At the HSE level, Sb substituting for P (site 2 of 2) in CaP (space group P-62m) (1 in 36) shows a calculated largest energy gap near the Fermi level of 0.979 eV and a calculated occupied-unoccupied gap of 0.979 eV. According to r²SCAN, a neutral In-on-Ni antisite (InNi) (site 1 of 2) in InNi6Sb (space group P-6m2, hexagonal) (24-atom cell, from the pure elements) has an energy of formation of 1.1 eV.